monoclinic Hg3Te2Se (space group Cc) by r²SCAN+rVV10 → net magnetic moment μ 0.00 μB/atom
trigonal LaHfSbO6 (space group P312) by HSE06 → net magnetic moment μ 0.00 μB/atom
monoclinic SrMg2Ga2N4 (space group C2/m) by HSE06 → net magnetic moment μ 0.00 μB/atom
rhombohedral Pt3Se4 (space group R-3m) by r²SCAN+rVV10 → net magnetic moment μ 0.00 μB/atom